Compound	System	Functional	Remark	Result
three-pulse thermal ALD process for CoSi2 with Co(CH2CHCH2)(CO)3 first, SiHCl3 second and H2 third on Co- and Si-co-terminated CoSi2(110)	doses: 10 Pa for 2 s then 100 Pa for 10 s then 100 Pa for 10 s, with 5 s purges	a mean-field microkinetic model on rev-vdW-DF2 (worse than guessing on published processes)	this model missed its lab check; the model has no sink for the precursor's carbon, so any that stays limits growth; some by-products' volatility is assumed; self-limited growth, off the film's composition, with solid C favoured	net Co atom uptake per ALD cycle at 300 °C 0.24 atoms/nm²; net Si atom uptake per ALD cycle at 300 °C 0.012 atoms/nm²; net Co atom uptake per ALD cycle at 400 °C 0.53 atoms/nm²; net Si atom uptake per ALD cycle at 400 °C 0.034 atoms/nm²
thermal ALD of Co on Co(0001) from CoCl2, then Zn(C2H5)2	doses: 10 Pa for 2 s then 100 Pa for 10 s, with 5 s purges	a mean-field microkinetic model on r2SCAN+rVV10//rev-vdW-DF2 (worse than guessing on published processes)	this model missed its lab check; growth may be false or begin too cold, as the functionals may put it too far downhill; saturation is unsure, as dense layers rebuild the surface; unlimited, CVD-like growth from an endless supply of gas, off the film's composition, with solid C favoured; the co-reactant alone keeps depositing its own metal; the outcome rests on a by-product's vapour pressure, which is very unsure	net Co atom uptake per ALD cycle at 300 °C 35 atoms/nm²; net Co atom uptake per ALD cycle at 400 °C 34 atoms/nm²